1. dimorphite (tetraarsenic trisulfide), (001) biaxial strain, ε∥ = +1%, ε⊥ = 0: DD-r2SCANH calculated Eg^dir 3.642 eV
2. C3H7PO2 in P-1, at 1 GPa: HSE06+D3 calculated Eg^dir 5.555 eV, harmonic mean of the directional hole effective masses 2.169 m₀
3. Y3LuSc2O9 in No. 156, in the La3LuSc2O9 lattice: DFT (PBEsol) calculated Eg^dir 3.479 eV
4. C6H2Cl2O4 in P21/c: HSE06+D3(BJ) calculated Eg^dir 1.866 eV
5. C11H6ClO3P in No. 2, external pressure of 1.5 GPa: rVV10 calculated Eg^dir 2.285 eV
6. HfSi5N8 in I-4, +2% biaxial strain in the (001) plane: evGW0@r2SCAN calculated Eg^dir 5.046 eV
7. NaAlSiS4 in No. 82, in the AgAlSiS4 lattice: DD-RSH-CAM calculated Eg^dir 5.835 eV
8. PbSnSTe in No. 160: TM calculated Eg^dir 0.169 eV
9. C8H18N2Se4 in No. 12, in the C8H18N2S4 lattice: mBEEF calculated Eg^dir 1.974 eV
10. ordered Na0.5Li0.5BC in No. 187, uniaxial strain ε = +2% along [0001]: DFT (PBEsol) calculated Eg^dir 0.650 eV
11. C6H4S4 in No. 14, external pressure of 3 GPa: HISS calculated Eg^dir 2.250 eV, harmonic mean of the directional hole effective masses 1.527 m₀
12. C6H8Ga2O4 in No. 2: DD-r2SCANH calculated Eg^dir 5.856 eV
13. Bi3SbS3 in No. 11, biaxial ε∥ = -2%, (100) plane: HSE06 hybrid DFT calculated Eg^dir 1.172 eV
14. Sn7Se6Te in No. 12: mTASK (remark: doubtful: the gap is so narrow that the bands may be crossed or inverted) calculated Eg^dir 0.100 eV
15. Li2CdTe2 in P21/m: vdW-DF3-opt1 calculated Eg^dir 0.454 eV
16. Ga4B3As7 in R3m, -2% biaxial strain in the (0001) plane: r2SCAN meta-GGA calculated Eg^dir 0.608 eV